First-principles data

1. Ca2Ag7 (Cmcm), neutral Ca vacancy: r2SCAN meta-GGA change of the net moment by a vacancy 0.00 μB
2. FeAlTiO5 (C2/m), neutral O vacancy: r²SCAN+U change of the net moment by a vacancy 0.00 μB